Computed values

Au replacing Hf in Hf1 O4 Zr1 [#7] (polar orthorhombic phase, Hf and Zr in alternate (001) planes, charge 0, spin 1/2, about C1 symmetry, nucleus: Zr with 7 O at 2.02 to 2.26 Å, 2.13 Å from the atom with the most spin) was studied in PBEsol on HSE06 geometries (remark: hardly checked against measurements for such a metal; the isotropic part lacks core polarization), where its axial ⁹¹Zr hyperfine coupling b (A∥ = a + 2b) equals 0.18 MHz.

Within r2SCAN meta-GGA, an O atom (bonded to 2 Ga and 1 Zn at 1.85 to 1.96 Å) in amorphous In-Ga-Zn oxide (In:Ga:Zn = 1:3:6) (defect-free, quenched sample 5) (remark: such values missed their lab check; a learned potential made the glass) is found to have a quadrupole coupling C_Q of ¹⁷O of 4.54 MHz and a field-gradient asymmetry η of 0.53.

One triplet O2 molecule in Y2Si2O7 (amorphous) (at the minimum-energy site of one simulation cell, centre 2.42 Å from the closest atom of the guest-free glass, closest contact O···O = 2.53 Å) was studied in rev-vdW-DF2 on r²SCAN+rVV10 geometries (remark: not checked against measurements; a learned potential made the glass; the search can miss sites where the gas takes an electron or reacts), where its solution energy (from the free gas, negative if bound) equals 0.35 eV.

The reaction H2S(g) → S(surface) + H2(g) on S-covered Ru(10-10) at a coverage of 4.4 S atoms/nm², starting from the clean surface (0.92 nm² supercell) was studied in r²SCAN+rVV10 (remark: this method missed its lab check; r2SCAN+rVV10's magnetism here may be an artefact), where its mean reaction energy (from zero up to this coverage) equals -2.91 eV.

the aqueous conversion of [Ti(C6H13NO3)(OH)2] (distorted octahedral, singlet, ligand bound by 2 alcohol O, 1 alcohol OH and 1 amine N, protonated at coordinated alcohol O) to [Ti(C6H12NO3)(OH)] (trigonal bipyramidal, singlet, ligand bound by 3 alcohol O and 1 amine N) (balanced by liquid water; ligand, in any protonation state: triethanolamine) was studied in PBE0-D3(BJ)/SMD//B3LYP-D4 with no outer waters (remark: not checked against measurements), where its standard Gibbs energy change at 25 °C equals -22.1 kJ/mol.

Within r²SCAN on HSE06 geometries, a defect pair of Zn replacing Al and Hf replacing Al in 2H-AlN (charge +1, spin 1/2, about Cs symmetry, nucleus: Al with 4 N at 1.87 to 1.90 Å, 1.9 Å from the atom with the most spin, mean of 2 alike) is found to have a quadrupole coupling eQVzz/h of ²⁷Al of 4.49 MHz and a net spin on the atom (in its Voronoi cell) of -0.003 electrons.

The band of the C-H stretch of CH bonded to two C (5 modes per cell) at the reacting site after the step Si-H* + SiPh(OMe)3 → Si-SiPh(OMe)2* + MeOH on Si(100)-(2×1) with the dangling bond of each dimer atom saturated by H (1.2 nm² surface cell) was studied in DFT (PBEsol) (remark: the product may have lower forms), where its mean length of the stretching bonds equals 1.097 Å.

Within r²SCAN on HSE06 geometries, a defect pair of an interstitial Li atom and Al replacing Si in alpha-quartz SiO2 (charge +1, spin 1/2, about C1 symmetry, nucleus: O with 1 Si at 1.61 Å, 1 Al at 1.73 Å and 1 Li at 1.96 Å, 2.76 Å from the atom with the most spin) (remark: HSE06, which gave the structure, may spread the hole too far; in a test radical the isotropic part was over 25% off the all-electron value) is found to have an isotropic ¹⁷O hyperfine coupling a of -9.68 MHz and an axial ¹⁷O hyperfine coupling b (A∥ = a + 2b) of -16.4 MHz.

Within r2SCAN meta-GGA, a Zn atom (bonded to 4 O at 1.93 to 2.01 Å) in amorphous In-Zn mixed oxide with a molar In-to-Zn ratio of 1:2 (pristine structure from quench run 5) (remark: such values missed their lab check; a learned potential made the glass) is found to have a quadrupole coupling C_Q of ⁶⁷Zn of -8.9 MHz and a field-gradient asymmetry η of 0.81.

Within HSE06 hybrid DFT, vanadium replacing Ga in beta-Ga2O3 [#12] (charge +1, spin 1/2, on the Ga site with 6 O at a mean 2.00 Å, about Cs symmetry, nucleus: Ga with 6 O at 1.92 to 2.15 Å, 3.15 Å from the atom with the most spin, mean of 2 alike) (remark: the isotropic part lacks core polarization) is found to have a principal ⁶⁹Ga hyperfine value (smallest in size) of 4.79 MHz, a principal ⁶⁹Ga hyperfine value (middle in size) of 4.80 MHz and a principal ⁶⁹Ga hyperfine value (largest in size) of 6.56 MHz.

Within r²SCAN on PBEsol geometries, Zn randomly substituted for Al in Al3 Sc1 [#221] (5.8 defects per 100 lattice sites, i.e. 8% of the Al sublattice) is found to have a density of states at the Fermi level of 0.30 states/(eV atom).

Within r2SCAN meta-GGA, a defect pair of an interstitial H atom and a vacant Mo site in molybdenite (MoS2) [#194] (2H polytype, at the measured lattice, charge -3, Cs symmetry, local vibrational mode: the 2nd highest of 3, a bend or wag of H across its bond to S) (remark: the structure may be metastable in r2SCAN) is found to have a harmonic wavenumber of 687 cm-1, a harmonic wavenumber (D in place of the defect's H) of 498 cm-1 and a harmonic wavenumber (³⁴S in place of ³²S at an S 1.35 Å from the defect's H) of 686 cm-1.